{"compound": "cobalt disilicide", "space_group": "Fm3̄m", "system": "randomly distributed F_Co substitutional defects, 5.8 defects per 100 lattice sites, i.e. 17% of the Co sublattice", "method": "PBEsol", "remark": "many defects may have changed form on relaxing; not fully relaxed", "typical distance from F to the nearest F [Å]": 4.57, "typical distance from F to the nearest Co [Å]": 2.86, "typical distance from F to the nearest Si [Å]": 1.82, "typical distance from Co to the nearest Co [Å]": 3.72, "typical distance from Co to the nearest Si [Å]": 2.23, "typical distance from Si to the nearest Si [Å]": 2.52}
{"compound": "Al3Sc", "space_group": "Pm-3m", "system": "randomly placed interstitial F atoms, 2.9 per 100 lattice sites", "method": "PBEsol", "remark": "the interstitials may not be on their most stable site", "typical distance from F to the nearest F [Å]": 6.14, "typical distance from F to the nearest Sc [Å]": 2.36, "typical distance from F to the nearest Al [Å]": 1.85, "typical distance from Sc to the nearest Sc [Å]": 4.06, "typical distance from Sc to the nearest Al [Å]": 2.84, "typical distance from Al to the nearest Al [Å]": 2.83}